Calculated properties

Task: estimate the HSE06 on r2SCAN geometries result for a Ga atom (bonded to 4 O; 3.42 Å from the defect) at an O vacancy holding two H (charge 0; as two H on metals; the missing O was bonded to 2 In, 1 Ga and 1 Zn; nearest metals In at 2.1 Å, Zn at 2.2 Å, Ga at 2.3 Å, In at 2.6 Å and Zn at 3.0 Å) in a-InGaZnO$_4$ (remark: such values missed their lab check; a learned potential made the glass).
Answer: ⁷¹Ga QCC (C_Q) 27.2 MHz